Within rev-vdW-DF2, Br6CuIr (space group C2/m, no. 12) is found to have a ΔEf of -0.5 eV per atom.

AlGaYZn2 (space group Pma2, no. 28) was studied in PET-OMat-S (machine-learned potential), where its ΔEf equals -0.4 eV per atom.

FeLaO6PbSn (space group Pc, no. 7) was studied in r2SCAN+rVV10 (remark: not the ground state), where its ΔEf equals -2.2 eV per atom.

Ag2GaY4Zn (space group R-3m, no. 166) was studied in PET-OMat-S (machine-learned potential), where its ΔEf equals -0.4 eV per atom.